First-principles data

According to r²SCAN+SOC, intermetallic YPt2Al [#166] has a density of states within about 0.4 eV of the Fermi level of 0.446 states/eV per atom. According to DFT (PBEsol), intermetallic Ta5Mo4Fe [#123] has a density of states within about 0.4 eV of the Fermi level of 0.675 states/eV per atom, a spin polarisation near the Fermi level of 6.53 % and a largest spin moment on one atom of 0.942 μB. According to r²SCAN+SOC, a neutral gold monovacancy (site 1 of 2) in intermetallic Au2Cu4Sn5Bi [#156] (36-site supercell) has a density of states within about 0.4 eV of the Fermi level of 0.350 states/eV per atom. According to N12, a neutral cobalt monovacancy in HfTiIr2Co2Zn2 [#115] (32-site supercell) has a density of states within about 0.4 eV of the Fermi level of 0.476 states/eV per atom. At the r²SCAN+rVV10 level, MnNi4Si2Ge4 [#121] shows a density of states within about 0.4 eV of the Fermi level of 0.380 states/eV per atom, a spin polarisation near the Fermi level of -11.21 % and a largest spin moment on one atom of 4.188 μB. At the HSE06 hybrid DFT level, a neutral Cr vacancy in Hf2WCr3 [R-3m] (24-atom cell) shows a density of states within about 0.4 eV of the Fermi level of 0.642 states/eV per atom. At the HSE06 hybrid DFT level, Nb2MoReSe8 [Pmm2] shows a density of states within about 0.4 eV of the Fermi level of 0.340 states/eV per atom. At the DFT (PBEsol) level, La substituting for Ti in Ti3Ni4 [R-3] (1 in 12) shows a density of states within about 0.4 eV of the Fermi level of 0.795 states/eV per atom. At the r2SCAN meta-GGA level, Lu substituting for Sn in alpha-SnO [P4/nmm] (1 in 16) shows a density of states within about 0.4 eV of the Fermi level of 0.111 states/eV per atom. At the DFT (PBEsol) level, Zr substituting for Hf in HfWSi [Pnma] (1 in 8) shows a density of states within about 0.4 eV of the Fermi level of 0.398 states/eV per atom. According to DFT (PBEsol), a neutral iridium monovacancy (site 2 of 3) in ordered IrGa0.2Al0.8 [#123] (40-site supercell) has a density of states within about 0.4 eV of the Fermi level of 0.250 states/eV per atom. At the r²SCAN+rVV10 level, Hf2WTiTe8 [C2/m] shows a density of states within about 0.4 eV of the Fermi level of 0.507 states/eV per atom. At the rev-vdW-DF2 level, a neutral B interstitial in TaNbMo2C2 [P3m1] (24-atom cell) shows a density of states within about 0.4 eV of the Fermi level of 0.416 states/eV per atom. At the DFT (PBEsol) level, intermetallic Ba2Au3AgGa4 [#21] shows a density of states within about 0.4 eV of the Fermi level of 0.537 states/eV per atom. According to DFT (PBEsol), an oxygen-for-nitrogen substitution (next to 3 Nb and 3 Ta) in hafnium tantalum niobium nitride (HfTaNb4N6) [#187] (1 out of 24) has a density of states within about 0.4 eV of the Fermi level of 0.214 states/eV per atom. At the r²SCAN+rVV10 level, a manganese-for-vanadium substitution in niobium vanadium phosphide (NbVP) [#157] (1 out of 9) shows a density of states within about 0.4 eV of the Fermi level of 0.542 states/eV per atom. According to MS1, rock salt HfN [#225] has a density of states within about 0.4 eV of the Fermi level of 0.294 states/eV per atom. At the r2SCAN meta-GGA level, a neutral iridium monovacancy in intermetallic VIrCoGa [#216] (32-site supercell) shows a density of states within about 0.4 eV of the Fermi level of 0.530 states/eV per atom, a spin polarisation near the Fermi level of 61.73 %, a net spin moment of the cell of 13.02 μB and a largest spin moment on one atom of 1.645 μB. According to DFT (PBEsol), a neutral Ta vacancy (13-fold site) in Ta3Ni2 [I4/mmm] (25-atom cell) has a density of states within about 0.4 eV of the Fermi level of 0.881 states/eV per atom. According to MGGAC, a neutral Rh-on-Au antisite in Mg2RhAu [Fm-3m] (32-atom cell) has a density of states within about 0.4 eV of the Fermi level of 0.315 states/eV per atom. According to r2SCAN meta-GGA, Cl substituting for P in Pa3P4 [I-43d] (1 in 16) has a density of states within about 0.4 eV of the Fermi level of 1.377 states/eV per atom. According to r2SCAN meta-GGA, Pd substituting for Ni (site 1 of 4) in NbNi9Si2 [P4/mmm] (1 in 36) has a density of states within about 0.4 eV of the Fermi level of 0.517 states/eV per atom. According to HSE06 hybrid DFT, a neutral aluminum monovacancy (6-fold site) in intermetallic Ir2Cu3Al3 [#156] (32-site supercell) has a density of states within about 0.4 eV of the Fermi level of 0.270 states/eV per atom. At the r2SCAN meta-GGA level, an indium-for-silicon substitution in cobalt silicide (Co3Si) [#194] (1 out of 6) (remark: doubtful: the cells may be in different spin or electronic states, so their differences needn't come from the stated change) shows a density of states within about 0.4 eV of the Fermi level of 0.944 states/eV per atom. At the r2SCAN meta-GGA level, a palladium-for-platinum substitution in intermetallic V6PtIn [#200] (1 out of 4) shows a density of states within about 0.4 eV of the Fermi level of 1.189 states/eV per atom. At the DFT-LDA level, neutral titanium on the platinum site (site 2 of 4) in titanium platinum germanide (Ti2Pt9Ge) [#123] (24-site supercell) shows a density of states within about 0.4 eV of the Fermi level of 0.649 states/eV per atom. At the DFT-LDA level, Ti4AuSbN2 [#187] shows a density of states within about 0.4 eV of the Fermi level of 0.736 states/eV per atom. At the DFT (PBEsol) level, neutral rhodium on the nickel site (next to 4 Nb, 2 Ni and 6 Rh) in intermetallic Nb2Rh3Ni3 [#47] (32-site supercell) shows a density of states within about 0.4 eV of the Fermi level of 0.636 states/eV per atom. At the DFT (PBEsol) level, Li substituting for Cu in ZrCuGa [Pnma] (1 in 8) shows a density of states within about 0.4 eV of the Fermi level of 0.695 states/eV per atom. According to r2SCAN meta-GGA, a neutral nitrogen monovacancy (next to 3 Hf and 3 Zr) in hafnium zirconium vanadium nitride (Hf3Zr4VN8) [#166] (32-site supercell) has a density of states within about 0.4 eV of the Fermi level of 0.260 states/eV per atom, a spin polarisation near the Fermi level of -14.98 %, a net spin moment of the cell of 3.761 μB and a largest spin moment on one atom of 1.940 μB. According to r2SCAN meta-GGA, a neutral carbon monovacancy (next to 6 Hf) in HfNbCSn [#164] (32-site supercell) has a density of states within about 0.4 eV of the Fermi level of 0.430 states/eV per atom. At the DFT-LDA level, TaAsSe [#71] shows a density of states within about 0.4 eV of the Fermi level of 0.532 states/eV per atom.